Simulation summary

crystal  space group  method  calculated band gap [eV]
F6 Mn4 O1  P4₂/nmc  r2SCAN+U  2.95